Computed values

r2SCAN run on Ta2PdAl3 [P63/mmc], (10-10) surface, 4.5 Å film finished: E_surf = 2.32 J/m²
r2SCAN run on Y2Pt6P [R-3m], (0001) surface, slab thickness = 5.7 Å finished: E_surf = 1.08 J/m²
r2SCAN run on Ta2NbMoSe8 [P-6m2], neutral point defect V_{Se} (site 2 of 4), 36-atom host supercell, chemical potentials taken from the elemental phases (remark: doubtful: it includes the strain energy of another functional's geometry) finished: formation energy E_f = 2.41 eV
HSE06 run on Cs2PbSn2Te4 [C2/m], (010) surface, slab thickness = 8.8 Å finished: theoretical minimum vertical band gap = 1.559 eV
PET-OMAD-S (machine-learned potential) run on TaVAl6 [P4/mmm] finished: heat of formation = -0.29 eV atom⁻¹
r2SCAN run on SrCa8Mg4 [C2/m], point defect Hf_{Ca} (14-fold site), 1/16 substitution finished: a-axis length = 13.61 Å, cell length b = 11.90 Å, length of lattice vector c = 6.689 Å, ⟨d⟩ from the doped site to its 14 NNs = 3.725 Å, ΔV/V (per-atom volumes) = -3.221 %
PET-MAD-S 1.6 (machine-learned potential) run on HfTi5V2N4 [Pm] finished: arithmetic mean of the Voigt and Reuss shear moduli = 110.7 GPa, VRH Young's modulus = 278.1 GPa, ν_VRH = 0.256
r2SCAN run on FeNiZn2 [P4mm] finished: DOS within ~0.4 eV of E_F = 0.450 states/eV per atom, spin polarisation near the Fermi level = -36.78 %, largest local spin magnetic moment μ_spin = 2.938 μ_B